The 197Au Mössbauer spectrum of Ba6Ag5Au in Cmmm was studied in r²SCAN, where its Au quadrupole splitting equals 0.14 mm/s, its principal EFG component Vzz at the Au site equals 1.21 ×10²¹ V/m² and its asymmetry parameter of the electric field gradient at Au equals 0.66. Au-197 Mossbauer data on Bi3AuO6 in Cmc2_1, orthorhombic was studied in r²SCAN, where its Au quadrupole splitting equals 2.06 mm/s, its principal EFG component Vzz at the Au site equals 19.2 ×10²¹ V/m² and its asymmetry parameter of the electric field gradient at Au equals 0.28.